First-principles data

Pm-3m Ni3Ge(110) on Ia-3 Sc2O3(110) / r²SCAN+rVV10 with HSE06 band edges (remark: this method failed a lab check: a barrier's change between two metals on one substrate) / barrier height Φ_Bn: 2.12 eV / barrier height Φ_Bp: 3.56 eV